We ran transition-state theory on HSE06//r²SCAN+rVV10 with r²SCAN+rVV10's prefactor on a single Zn adatom on bare monoclinic HfO2(-111) (remark: the same calculation in r2SCAN+rVV10 missed its lab check on barriers) and found that its rate per path of hopping in the easiest direction (25 °C) is 6.5e+11 s⁻¹ and its rate per path of hopping in the easiest direction (100 °C) is 1.4e+12 s⁻¹.

We ran PBEsol on HSE06 geometries on the Li_Ga–Fe_Ga center in wurtzite GaN (P63mc, no. 186) (charge 0, spin 5/2, about C1 symmetry, nucleus: Ga with 4 N at 1.93 to 1.95 Å, 4.51 Å from the atom with the most spin) (remark: the ground state is unsure; may be spin-contaminated; not a gapped ground state in this method; the isotropic part lacks core polarization) and found that its isotropic ⁶⁹Ga hyperfine coupling a is -14.8 MHz and its axial ⁶⁹Ga hyperfine coupling b (A∥ = a + 2b) is 0.47 MHz.

We ran r²SCAN on HSE06 geometries on the Ge_Al–Ca_Al center in α-Al2O3 (R-3c, no. 167) (charge +2, spin 1, about C1 symmetry, nucleus: O with 3 Al at 1.86 to 1.94 Å, 1 O at 2.13 Å and 1 Ca at 2.15 Å, 5.82 Å from the atom with the most spin) and found that its quadrupole coupling eQVzz/h of ¹⁷O is -6.12 MHz and its net spin on the atom (in its Voronoi cell) is 0.410 electrons.

When gaseous Fe(CO)4(SMe2) (name: tetracarbonyl(dimethyl sulfide)iron) is calculated with binary-encounter-Bethe (BEB) theory on G0W0 levels//ωB97X-D3(BJ) (remark: not checked against measurements), the electron-impact ionization rate coefficient (Maxwellian electrons, kT = 2 eV) is 8.4e-16 m³/s, the electron-impact ionization rate coefficient (Maxwellian electrons, kT = 3 eV) is 5.2e-15 m³/s, the electron-impact ionization rate coefficient (Maxwellian electrons, kT = 5 eV) is 3e-14 m³/s and the electron-impact ionization rate coefficient (Maxwellian electrons, kT = 10 eV) is 1.6e-13 m³/s.

We ran RPBE on rescaled r²SCAN geometries on a free-standing (001) slab, 1.42 nm thick, of intermetallic Os2Al3 (I4/mmm, no. 139) (10 atomic planes, both surfaces ending in Al 1.26 Å above the adjacent Os plane as cut) and found that its density of states at the Fermi level is 0.251 states/(eV atom).

We ran DFT-r2SCAN on an O atom (neighbours Ga at 1.88 Å (which has 5 O), Ga at 1.88 Å (5 O), Ga at 1.93 Å (5 O); 3.79 Å from the defect) at interstitial H (charge -1; as H on metal; nearest metals Ga at 1.6 Å, Ga at 2.1 Å, Ga at 2.5 Å, Ga at 3.0 Å and Ga at 3.7 Å) in amorphous Ga-Zn-O with Ga:Zn = 5:1 (remark: not checked against measurements; a learned potential made the glass; usually not the lowest form at this charge; includes a lasting rearrangement of the glass; without the cell's charged background, about 0.2 eV higher per unit of positive charge; with the core hole its sign may differ) and found that its initial-state O 1s binding-energy shift (relative to its element's mean in the defect-free film) is -0.91 eV and its initial-state O 1s binding-energy shift (relative to the same atom without the defect) is -0.46 eV.

We ran r²SCAN+rVV10//rev-vdW-DF2 on the reaction HCHO* → HCO* + H* on Mo(110) precovered with 1.7 PhEt per nm² (1.75 nm² cell, PhEt: ethylbenzene) (remark: the same calculation in rev-vdW-DF2 missed its lab check on clean surfaces' barriers; the search may have missed a lower arrangement of the layer; the clean surface's cell may differ in width) and found that its energy of the transition state less that on the clean surface, both relative to the gas is 0.00 eV.

When gaseous GeMe3(NiPr2) (name: (diisopropylamino)trimethylgermane) is calculated with G0W0@ωB97X-D3(BJ)//ωB97X-D3(BJ), the binding energy of occupied level 13 (counted from the highest, with levels of like energy grouped) is 15.9 eV, the binding energy of occupied level 14 (counted from the highest, with levels of like energy grouped) is 16.5 eV, the binding energy of occupied level 15 (counted from the highest, with levels of like energy grouped) is 18.2 eV and the binding energy of occupied level 16 (counted from the highest, with levels of like energy grouped) is 19.6 eV.

When Zn migration by the interstitial mechanism in NbSi2 (P6222) is calculated with optB86b-vdW on r²SCAN geometries (remark: not checked against measurements), the migration barrier (along [100]) is 0.73 eV, the migration barrier (in all three dimensions) is 1.10 eV and the solution energy at the highest saddle (against bulk Zn) is 3.99 eV.

We ran HSE06 on r²SCAN geometries on an O atom (bonded to 3 In and 1 Ga; 3.90 Å from the defect) at an O vacancy holding one H (charge +1; as H on metal; the missing O was bonded to 1 In, 1 Ga and 1 Zn; nearest metals Ga at 1.8 Å, In at 2.1 Å, Zn at 2.3 Å, Ga at 3.1 Å and In at 3.7 Å) in amorphous 3:2:1 indium-gallium-zinc oxide (remark: such values missed their lab check; a learned potential made the glass; the sign means little, as η is near 1) and found that its quadrupole coupling C_Q of ¹⁷O is 2.44 MHz.

When rhenium atom replacing indium in a free-standing InSe monolayer is calculated with r²SCAN+rVV10 (remark: a lower bound, as the guest's own compounds aren't counted; not checked against measurements), the formation energy when neutral (In-rich, with Re from hcp Re) is 4.21 eV and the formation energy when neutral (Se-rich, with Re from hcp Re) is 3.01 eV.

When Pt on Al's site in ScAl7N8 (Cm) (an ordered alloy, on the 2a site with 4 N neighbours at a mean 1.91 Å) is calculated with r²SCAN with HSE06 band edges (remark: spin-orbit coupling matters here, and is left out; less sure for a partly filled d or f shell; a charge may not be stable; an unsure finite-size correction; the carriers may be the host's own; the host's gap may be too narrow), the transition level above valence band (+3/+2) is 0.21 eV and the transition level below conduction band (+3/+2) is 5.14 eV.

When the N_O–Li_Mg center in rock-salt MgO (charge -1, spin 1/2, about C4v symmetry, nucleus: Mg with 5 O at 2.08 to 2.15 Å and 1 N at 2.10 Å, 2.1 Å from the atom with the most spin, mean of 4 alike) is calculated with DFT-HSE06, the quadrupole coupling eQVzz/h of ²⁵Mg is -5.80 MHz, the field-gradient asymmetry η is 0.27, the net spin on the atom (in its Voronoi cell) is -0.002 electrons, the net s spin on the atom (in its PAW sphere) is -0.002 electrons and the net p spin on the atom (in its PAW sphere) is -0.002 electrons.

We ran r²SCAN+rVV10 on polar orthorhombic (Pca21) HfO2 with Ce on 12.5% of the cation sites ((001) film at 0% biaxial strain, one quasi-random Hf28Ce4O64 cell, uniform polarization reversal with the polar and spacer layers swapping roles) (remark: this method missed its lab check; real films switch at far lower fields) and found that its intrinsic coercive field from the path's steepest slope (forward) is 14.3 MV/cm and its intrinsic coercive field from the path's steepest slope (backward) is 13.1 MV/cm.

When an O atom (bonded to 2 In and 1 Ga at 1.91 to 2.14 Å) in amorphous In-Ga-O with In:Ga = 1:1 (defect-free quenched configuration #8) is calculated with r²SCAN with semicore states (remark: such values missed their lab check; a learned potential made the glass), the quadrupole coupling C_Q of ¹⁷O is 5.74 MHz.

We ran DFT-r2SCAN on a Zn atom (bonded to 4 O; 3.97 Å from the defect) at an O vacancy (charge 0; the missing O was bonded to 4 Zn; nearest metals Zn at 1.6 Å, Zn at 1.8 Å, Zn at 1.8 Å, Zn at 2.2 Å and Zn at 2.7 Å) in amorphous In-Zn-O with In:Zn = 1:5 (remark: not checked against measurements; a learned potential made the glass; it may ionize in a larger cell; with the core hole its sign may differ) and found that its initial-state Zn 1s binding-energy shift (relative to its element's mean in the defect-free film) is 0.36 eV and its initial-state Zn 1s binding-energy shift (relative to the same atom without the defect) is -0.01 eV.

We ran HISS on F on O's site in amorphous InGaZnO4 (cooled at 3 K/ps) (at an O site originally bonded to Zn at 1.97 Å, In at 2.10 Å, In at 2.27 Å, In at 2.45 Å) (remark: a learned potential made the glass; not checked against measurements; one site in one model) and found that its Fermi level, counted upwards from the conduction band minimum, at which the ion takes two electrons and parts into a neutral O vacancy and a distant ion (charge +1) is 0.45 eV.

When the band of the umbrella of CH3 bonded to C (one mode per cell) at the reacting site after the step EtSH → SEt* + H* (EtSH dissociates at a bond to H) on bare Co(0001) (0.8 nm² cell) is calculated with r²SCAN+rVV10 (remark: not checked against measurements; the product may have lower forms), the infrared intensity (per cell, field normal to the surface) is 0.5 km/mol.

When Mo on Al's site paired with interstitial Al in Al8Mo3 (C2/m) (lowest such form found, cell with β = 101°) is calculated with RPBE + dilute-defect thermodynamics with r²SCAN vibrations (remark: not checked against measurements), the log10 of the equilibrium concentration per lattice site at 400 °C (stoichiometric crystal) is -34.0, the log10 of the equilibrium concentration per lattice site at 400 °C (0.2 at.% excess Al) is -41.1 and the log10 of the equilibrium concentration per lattice site at 400 °C (0.2 at.% excess Mo) is -27.7.

When the Hf_Zr–C_O center in monoclinic ZrO2 (charge +1, spin 1/2, on the O site with 3 Zr at a mean 2.09 Å, about C1 symmetry, nucleus: O with 3 Zr at 2.13 to 2.29 Å and 1 Hf at 2.14 Å, 2.68 Å from the atom with the most spin) is calculated with DFT-HSE06, the isotropic ¹⁷O hyperfine coupling a is -6.30 MHz, the axial ¹⁷O hyperfine coupling b (A∥ = a + 2b) is -1.99 MHz, the quadrupole coupling eQVzz/h of ¹⁷O is -0.85 MHz, the field-gradient asymmetry η is 0.33, the net spin on the atom (in its Voronoi cell) is 0.014 electrons and the net s spin on the atom (in its PAW sphere) is 0.001 electrons.

We ran LC-ωPBE-D3(BJ)/SMD//B3LYP-D4 on the aqueous reaction in which F⁻ breaks the Ge-Ge bond of the Ge model cluster GeH2(GeH3)-GeH3 (no added explicit water, 1 mol L⁻¹ etchant, direct reaction path bypassing any adduct) (remark: this method missed its lab check; no saddle was found, so a constrained structure stands in for it; with so few waters the separated reactants lie too high, so the etchant seems too reactive) and found that its Gibbs energy of the transition state relative to the separated reactants (Ge-F forms and Ge-Ge breaks, 25 °C) is 84.8 kJ/mol.

When thermal ALD of Mo5Si3 on Si-terminated Mo5Si3(110) from MoH2Cp2, then Si2Cl6, then H2 (doses: 10 Pa for 2 s then 100 Pa for 10 s then 100 Pa for 10 s, with 5 s purges) is calculated with a mean-field microkinetic model on RPBE//rev-vdW-DF2 (worse than guessing on published processes) (remark: this model missed its lab check; the model has no sink for the precursor's carbon, so any that stays limits growth; no growth of Mo5Si3; that may be false, as this functional puts deposition too far uphill), the net Mo growth per cycle (400 °C) is 0.00 atoms/nm² and the net Si growth per cycle (400 °C) is 0.00 atoms/nm².

We ran RPBE//rev-vdW-DF2 on the elementary step SiH3N(CH3)2(ads) → N(CH3)2(ads) + SiH3(ads) on MnP-structured RhSi(011) (cell axes b < a < c) terminated by Si, at Si precoverage of 12.6 nm⁻² (slab area 1.58 × 10⁻¹⁴ cm² per cell) (remark: not checked against measurements; the search may have missed a lower arrangement of the layer) and found that its reaction energy (each species adsorbed separately) is -0.66 eV.

When Mg-Hf co-doped h-BN-like AlN (8.33% Mg, 8.33% Hf of cation sites), constrained to be planar (wz (0001) in-plane lattice, ε∥ = +1%, 1 SQS, Al40Mg4Hf4N48) is calculated with DFT-r2SCAN (remark: not checked against measurements), the lattice constant a is 3.207 Å and the lattice constant c is 4.432 Å.

When an O atom (bonded to 4 Zn; 3.18 Å from the defect) at interstitial H (charge -1; as a hydroxyl; nearest metals Zn at 2.3 Å, Zn at 2.7 Å, Zn at 2.7 Å, Ga at 2.8 Å and In at 2.8 Å) in amorphous In-Ga-Zn oxide (In:Ga:Zn = 1:1:4) is calculated with LAK on r²SCAN geometries (remark: such values missed their lab check; a learned potential made the glass; metals trap two of the electrons, and in HSE06 such forms are almost never as stable as charge +1; includes a lasting rearrangement of the glass), the quadrupole coupling C_Q of ¹⁷O is -2.36 MHz.

We ran PBE0-D3(BJ) on r²SCAN+rVV10 geometries on the reaction Ga-O + NH3 → Ga-NH2 + H-O of one molecule with one Ga-O bond in amorphous Ga2O3 (at one 1.79 Å bond picked for a low transition state and for a low product, with the attacked Ga bonded to 4 O, and the leaving O to 2 Ga at an angle of 103° to the bond) (remark: the same calculation in r2SCAN+rVV10 missed its lab check on reaction energies; a learned potential made the glass; other bonds change too; the search is unsure in glasses with a metal; the attacked bond doesn't fully break; includes a lasting rearrangement of the glass) and found that its reaction energy (from the free gas and the empty glass, negative if favourable) is -1.07 eV.

When a single Ni adatom at a square-microfacet (A-type) step on the Ti(0001) surface is calculated with DFT-PBEsol (remark: the same calculation in r2SCAN+rVV10 missed its lab check on barriers; the program warned about an electronic state), the hopping barrier on the upper terrace is 0.226 eV, the barrier for descending the step by a hop, from its upper edge is 1.320 eV and the barrier for descending the step by exchange, from its upper edge is 0.394 eV.

When a free-standing (111) film of 5 cation layers cut from non-polar orthorhombic (Pbcn) Hf0.5Zr0.5O2 (indexed on a 4.9 × 5.7 × 5.2 Å cell, Hf and Zr in alternate planes, with 2 × (O replaced by NH) on each face per 48 Å² cell) is calculated with r²SCAN+rVV10 (remark: not checked against measurements; it may have no barrier to the lower form; sensitive to the arrangement of H; only metastable; the k-mesh can miss a band edge), the ionisation energy (face with the higher vacuum level) is 5.79 eV, the ionisation energy (face with the lower vacuum level) is 5.66 eV, the electron affinity (face with the higher vacuum level) is 2.03 eV, the electron affinity (face with the lower vacuum level) is 1.90 eV and the calculated band gap (counting any surface states) is 3.76 eV.

When CH4 adsorbed on Si-terminated PtSi(011) (axes b < a < c) precovered with 3.8 CH3 per nm² (1.58 nm² cell) is calculated with RPBE//rev-vdW-DF2 (remark: the same calculation in rev-vdW-DF2 missed its lab check on clean surfaces), the adsorption energy (negative if bound) is 0.09 eV and the change in adsorption energy from the clean surface (positive if weaker) is 0.02 eV.

When the reaction Zn-O-H* + SiH(NMe2)3 → Zn-O-SiH(NMe2)2* + HNMe2 (next cycle's ligand exchange; following O-H* + ZnMe2 → O-ZnMe* + CH4 and then O-ZnMe* + H2O → O-Zn(OH)* + CH4; the grafted Zn is bonded to one O and one OH of the surface) on α-cristobalite SiO2(101) at a hydroxyl coverage of 4.9 nm⁻² (one OH per silanol Si) (simulation box cross-sectional area: 1.63 nm2) is calculated with RPBE//r²SCAN+rVV10 (remark: r2SCAN+rVV10 missed its lab check on barriers; a higher saddle may lie on the way; the barrier may be largely the molecule's release from another site; the by-product is still bonded; the reference surface relaxed to a lower form), the reverse barrier (from the adsorbed products) is 0.01 eV.

We ran LAK on r²SCAN geometries on an O atom (bonded to 4 In at 2.05 to 2.51 Å) in amorphous 4:1:1 indium-gallium-zinc oxide (defect-free quenched configuration #7) (remark: such values missed their lab check; a learned potential made the glass) and found that its quadrupole coupling C_Q of ¹⁷O is 2.42 MHz.

We ran DFT-r2SCAN on a Ga atom (neighbours O at 1.83, 1.83 and 1.86 Å; H at 1.63 Å; nearest metal Zn at 3.07 Å; 1.63 Å from the defect) at interstitial H (charge -1; as H on metal; nearest metals Ga at 1.6 Å, Zn at 1.8 Å, Ga at 3.0 Å, Ga at 3.1 Å and Ga at 3.2 Å) in amorphous Ga-Zn-O with Ga:Zn = 2:1 (remark: such values missed their lab check; a learned potential made the glass; usually not the lowest form at this charge; includes a lasting rearrangement of the glass) and found that its quadrupole coupling C_Q of ⁷¹Ga is 10.8 MHz and its field-gradient asymmetry η is 0.79.